First-principles data

At the harmonic transition-state theory on r²SCAN+rVV10//rev-vdW-DF2 level, CH3NCH2* → CH3N* + CH2* on the Al/Cu-terminated θ-CuAl2(101) surface (remark: the same calculation in rev-vdW-DF2 missed its lab check on barriers) shows a log10 of the rate constant of the forward reaction in s⁻¹ at 200 °C of -1.8, a log10 of the rate constant of the forward reaction in s⁻¹ at 300 °C of 0.9, a log10 of the rate constant of the forward reaction in s⁻¹ at 400 °C of 2.8, a log10 kb (s⁻¹ per site, unit coverages) at 300 °C of -2.6 and a log10 γ at 300 °C, γ = reaction probability per gas-surface collision of -2.0.